Q: What does r2SCAN+rVV10 give for Mn$_3$Nb$_2$Ti (P4/mmm) (+1% strain applied along the [100] axis)?
A: The average DOS within approximately ±0.2 eV of the Fermi level is 0.522 states/eV per atom, the spin polarisation of the electronic states near the Fermi level is -47.83 % and the largest single-site spin moment (m$_{max}$) is 0.566 μB.